crystal	symmetry	system	method	remark	result
Si3N4	-	recoiling Si atom, β-Si3N4 structure, bonded to 4 N, 182-atom cell at 0 K, kicked along [-0.23 -0.31 0.54 1], 41° from pointing at a bonded neighbour, on a line that passes 0.8 Å from the N atom 3.8 Å ahead	r2SCAN molecular dynamics	-	greatest kinetic energy of any other atom (after a recoil of 11.9 eV) 1.7 eV; greatest kinetic energy of any other atom (after a recoil of 14.3 eV) 2.0 eV; greatest kinetic energy of any other atom (after a recoil of 17.2 eV) 2.3 eV; greatest kinetic energy of any other atom (after a recoil of 20.6 eV) 3.0 eV; greatest kinetic energy of any other atom (after a recoil of 24.8 eV) 3.6 eV; greatest kinetic energy of any other atom (after a recoil of 29.7 eV) 4.1 eV
SiC	P6$_{3}$mc, no. 186	He_i at the (0001) double Shockley stacking fault (2SSF) of type (6,2), charge state 0 in 4H, measured from its energetically preferred site in the bulk crystal, Zhdanov numbers listed towards the Si-terminated face	HSE06 on r2SCAN geometries (VASP)	not checked against measurements	site energy (0.3 Å from the fault's middle towards the anion face, beside 4 Si) 0.559 eV
amorphous phase of In-Ga-Zn-O with 4:2:3 cation stoichiometry	-	O atom (bonded to 2 In and 1 Ga; 3.23 Å from the defect) at an O vacancy holding one H (charge +1; as H on metal; the missing O was bonded to 2 In and 1 Ga; nearest metals Ga at 1.7 Å, In at 2.2 Å, In at 2.3 Å, Zn at 2.7 Å and Zn at 3.5 Å)	r2SCAN meta-GGA	such values missed their lab check; a learned potential made the glass	quadrupole coupling C_Q of ¹⁷O 5.42 MHz; field-gradient asymmetry η 0.29
gaseous MgBr2	-	-	PBE0-D3(BJ)	-	dipole moment 0.00 D; HOMO energy -8.43 eV; computed HOMO-LUMO gap 6.54 eV; zero-point energy 5.4 kJ/mol; standard entropy at 298 K 292 J/(mol K); harmonic wavenumber of the strongest infrared band 527 cm-1
amorphous SiO$_{2}$ with 4.1 OH/nm²	-	diethyl disulfide adsorbed, at a gas pressure of 10 Pa, in a 1.45 nm² simulation cell	transition-state theory on HSE06-D3(BJ)//r2SCAN+rVV10	not checked against measurements; one patch of a glass that a learned potential made; the slab has a lower form	log10 of the equilibrium fractional coverage by the intact molecule, ignoring reactions (250 °C) -2.2
AlSb	F$\bar{4}$3m, no. 216	intrinsic SF on (111), stretched by 3% perpendicular to the plane, with the work term for that constant stress included, periodic images 51 Å apart	HSE06 on r2SCAN geometries	not checked against measurements	computed band gap narrowing 0.023 eV; valence band edge relative to the perfect crystal's 0.023 eV; conduction band edge relative to the perfect crystal's 0.000 eV; computed band gap without the fault 1.674 eV
XeF$_{2}$ on AlN(0001) with 75% of top Al sites capped by NH$_{2}$ and 25% by NH$_{3}$	-	molecular adsorption, coverage 1.00 nm⁻²	r2SCAN+rVV10	not checked against measurements; the slab has an unscreened polarization field; at best metastable, as a reacted form is lower in r2SCAN+rVV10	adsorption energy (negative if bound) -0.33 eV
clean Si(001)-2x1, rebonded SB-stepped	-	reaction SiH3Cl(g) → SiH2Cl* + H* (dissociative adsorption) at the two atoms of the upper terrace's last dimer (bare Si and bare Si), slab model with a 4.73 nm² lateral cell	r2SCAN+rVV10	the steps were kept buckled, though a level form with spins is lower in some methods	length of the new Si-Si bond in the product 2.33 Å; length of the new H-Si bond in the product 1.49 Å
gas-phase dissociative electron attachment e⁻ + PHMe2 → PMe2 + H⁻	-	-	B2GP-PLYP-D3(BJ)//ωB97X-D3(BJ)	not checked against measurements	thermochemical threshold energy at 0 K 2.77 eV
MoOI$_{3}$* on Si-precovered Mo(110), 14.3 Si nm⁻²	-	slab area 1.12 × 10⁻¹⁴ cm² per cell	rev-vdW-DF2	this method missed its lab check on clean surfaces	adsorption energy (negative if bound) -3.16 eV
single gas-phase pair of neutral K and Mn atoms	-	lowest electronic state found, head-on collision, vs. center-of-mass energy	scalar-relativistic MP2	not checked against measurements	distance of closest approach (at 1 eV) 2.603 Å; distance of closest approach (at 10 eV) 1.515 Å; distance of closest approach (at 30 eV) 1.207 Å; distance of closest approach (at 100 eV) 0.915 Å; distance of closest approach (at 300 eV) 0.696 Å; distance of closest approach (at 1000 eV) 0.4871 Å
wurtzite GaN with 8.33% In on the cation sublattice	-	(0001) film, +2% epitaxial strain, one Ga$_{44}$In$_{4}$N$_{48}$ SQS supercell	r2SCAN+rVV10	this method missed its lab check	optical permittivity perpendicular to c 5.75; optical permittivity along c 5.76